Simulation summary

Calculations on YScInN3 in Cmcm with RPBE yield a computed band-gap energy of 0.99 eV.
With BLYP, we obtain for Na2SeO in P-6m2 (pressure: 5 GPa) (remark: doubtful: the gap is so narrow that the bands may be crossed or inverted) a computed band-gap energy of 0.11 eV.
Calculations on BaSnS3 in Imma with DFT-PBE (remark: doubtful: the gap is so narrow that the bands may be crossed or inverted) yield a computed band-gap energy of 0.03 eV.
With DFT-r2SCAN, we obtain for ZrNbNi2 in Pm (uniaxial [010] strain of -2.4%) a computed band-gap energy of 0.00 eV.
With revPBE, we obtain for Mg2PdZn in P4/mmm (uniaxial [001] strain of +1%) a computed band-gap energy of 0.00 eV.
When unstrained AlN (phase not stated) is measured, the band gap is 6.28 eV (5 K, direct, optical absorption). Calculations on AlN in P63/mmc (+1.5% uniaxial strain along [11-20], other dimensions held) with DFT-PBEsol yield a computed band-gap energy of 4.67 eV.
With DFT (LDA), we obtain for Sc3NiBC3 in Cm a computed band-gap energy of 0.00 eV.
As measured, Si0.5Ge0.5 (alloy, amorphous) has an optical gap of 1.45 eV (film, hydrogenated a-Si,Ge:H, about 50 at.% Ge, glow discharge, Tauc plot). Calculations on zinc-blende Si0.5Ge0.5 with PBE0@PBE yield a computed band-gap energy of 1.67 eV.